orthorhombic ordered SnS$_{0.25}$Se$_{0.375}$Te$_{0.375}$ (Pmm2), biaxially strained by +1% in the (010) plane by SevenNet-0 (machine-learned potential) -> E$_{strain}$ 0.779 meV/atom, avg. in-plane stress (+ = tension) 0.414 GPa
tetragonal Pd$_2$SrAs$_2$ (I4/mmm), under 2 GPa pressure by LDA -> volumetric change -1.899 %
B2 AlIr, under 2 GPa pressure by LDA (remark: doubtful) -> DOS near E$_F$ (about ±0.2 eV) 0.255 states/eV per atom
monoclinic ordered Li$_2$Si$_{0.5}$Ge$_{0.5}$O$_3$ (Cm), +2.4% strain along [001], no Poisson relaxation by PBEsol -> hole effective mass (harmonic mean over directions) 2.887 m_0, E$_{strain}$ 2.010 meV/atom, uniaxial stress (tension positive) 3.190 GPa
monoclinic ordered PtSi$_{0.25}$Ge$_{0.75}$ (Pm) by PBEsol -> unit-cell parameter a 5.709 angstrom, length of lattice vector b 3.670 angstrom, length of lattice vector c 6.058 angstrom, mass density 13.43 g/cm^3, mean NN distance 2.465 angstrom, angle β between the conventional lattice vectors a and c 90.17 deg
Mn2PI (Cm), -2% uniaxial strain along [100] by PBE -> unit-cell parameter a 6.551 angstrom, length of lattice vector b 3.847 angstrom, length of lattice vector c 6.741 angstrom, mass density 5.520 g/cm^3, mean NN distance 2.530 angstrom, min. I–1NN distance 2.921 angstrom
monoclinic BiSbSTe$_2$ (Cm) by PBE+D3(BJ) -> unit-cell parameter a 19.59 angstrom, length of lattice vector b 4.194 angstrom, length of lattice vector c 7.274 angstrom, mass density 6.924 g/cm^3, mean NN distance 2.917 angstrom, angle β between the conventional lattice vectors a and c 97.36 deg
orthorhombic NiCo$_2$Fe$_3$ (Cmmm), keeping the Fe$_3$Co$_2$Pd lattice by PBEsol -> DOS near E$_F$ (about ±0.2 eV) 1.047 states/eV per atom, degree of spin polarisation around E$_F$ -71.51 %, largest on-site spin moment 2.845 μB
monoclinic ordered Mg$_{0.5}$Zn$_{0.5}$O (Cm), Cm chemical order, 54% hetero-pairs by MACE-MPA-0+D3(BJ) (machine-learned potential) -> mean atomic volume 12.0 Å3/atom
EuAl2Ge2O8 (P-3) by PBE+U -> net spin moment 0.54 μB per atom
Ga4NPAs2 (Fmm2) by PET-OMAD-S+D3(BJ) (machine-learned potential) -> mean atomic volume 18.2 Å3/atom
tetragonal GeSb$_2$Te$_4$ (I$\bar{4}$m2), under 0.5 GPa pressure by PBE -> unit-cell parameter a 6.081 angstrom, length of lattice vector c 12.03 angstrom, mass density 6.170 g/cm^3, mean NN distance 3.007 angstrom, min. Sb–1NN distance 3.041 angstrom, longest center-to-vertex distance in the Sb coordination polyhedron 3.058 angstrom; vs experimental value: GeSb2Te4 (stable, layered, R-3m) at ambient pressure: density 6.467 g/cm³ (calculated from lattice parameters)
trigonal Al$_2$Ti$_4$CN (P$\bar{3}$m1), under 2.5 GPa pressure by AM05 -> N(E$_F$) 0.489 states/eV per atom
tetragonal Ta$_2$ScRbO$_6$ (I$\bar{4}$2m) by r2SCAN -> DOS near E$_F$ (about ±0.2 eV) 0.614 states/eV per atom
ZnTe (F-43m) by GW (G₀W₀@PBE) -> computed electronic band gap 2.14 eV; vs experimental value: band gap 2.25 eV (cubic, 300 K)
trigonal ordered Hg$_{0.25}$Cd$_{0.75}$S$_{0.75}$Se$_{0.25}$ (P3m1) by MACE-MPA-0 (machine-learned potential) (remark: without LO-TO splitting) -> highest phonon wavenumber at q = 0 (without LO–TO splitting) 267 cm^-1
cubic InAuCs$_2$Br$_6$ (Fm$\bar{3}$m), under 1 GPa pressure by PBE -> unit-cell parameter a 11.04 angstrom, mass density 5.213 g/cm^3, mean NN distance 2.987 angstrom, min. Cs–1NN distance 3.904 angstrom, longest center-to-vertex distance in the Cs coordination polyhedron 3.904 angstrom, volumetric change -3.466 %
V2CO (R-3m) by LDA -> DOS near E$_F$ (about ±0.2 eV) 0.518 states/eV per atom, average Fermi velocity 4.130 10⁵ m/s
orthorhombic PbLi$_2$O$_3$ (Cmc2$_1$), keeping the Li$_2$GeO$_3$ lattice by PBEsol -> mean NN distance 1.859 angstrom, mean bond length between the Pb site and its 4 nearest neighbours 2.068 angstrom
tetragonal Ag$_2$YP$_2$ (I4/mmm) by PBEsol -> DOS near E$_F$ (about ±0.2 eV) 0.381 states/eV per atom
trigonal ordered W$_{0.5}$Mo$_{0.5}$Al$_5$ (P312), under 16 GPa pressure by RPBE+SOC -> DOS near E$_F$ (about ±0.4 eV) 0.178 states/eV per atom
CaF2 (P42/mnm), at 2.5 GPa by PBEsol -> mass density 2.838 g/cm^3, mean NN distance 2.214 angstrom, shortest Ca–X distance (X any atom) 2.214 angstrom; vs experimental value: CaF2 (cubic, Fm-3m) at ambient pressure: density 3.18 g/cm³ (293 K)
cubic PbInLi$_2$ (Fm$\bar{3}$m) by PBE -> intraband plasma frequency ω$_p$ (isotropic average) 7.854 eV, direction-averaged resistivity scaling figure of merit (ρ$_{0λ}$) 10.01 10⁻¹⁶ Ω m²
Mg3Zn5O8 (Cm) by PBEsol -> electron effective mass 0.22 m_0
monoclinic ordered Sc$_{0.5}$Al$_{0.5}$N (C2/m) by PBE -> formation energy -1.45 eV/atom
tetragonal AgFe (P4/mmm) by EAM (force field) -> mean atomic volume 15.0 Å3/atom
monoclinic ordered Sn$_{0.5}$Si$_{4.5}$C (Cm), -1% strain applied along the [010] axis by PBEsol -> DOS near E$_F$ (about ±0.4 eV) 0.137 states/eV per atom, uniaxial stress (tension positive) -1.416 GPa
ZrWC2 (P-6m2), +1.2% uniaxial strain along [1-100] by SevenNet-0 (machine-learned potential) -> mean atomic volume 12.0 Å3/atom
hexagonal La$_2$SSe$_2$ (P$\bar{6}$m2), biaxially strained by -1.5% in the (10$\bar{1}$0) plane by GW (G₀W₀@PBE) -> computed direct band gap 2.467 eV
half-Heusler PtTiGe (F$\bar{4}$3m), (001) in-plane biaxial strain of +1.6%, no out-of-plane cell relaxation by PBEsol (remark: doubtful) -> electron effective mass 0.54 m_0
rhombohedral TaNb$_2$VC$_4$ (R3m), +1.5% strain applied along the [0001] axis by PBE -> unit-cell parameter a 3.113 angstrom, length of lattice vector c 30.84 angstrom, mass density 8.964 g/cm^3, mean NN distance 2.197 angstrom, min. V–1NN distance 2.139 angstrom, longest center-to-vertex distance in the V coordination polyhedron 2.159 angstrom
NbAg3 (Pm-3m) by r2SCAN (remark: doubtful: it includes the strain energy of another functional's geometry) -> formation energy 0.63 eV/atom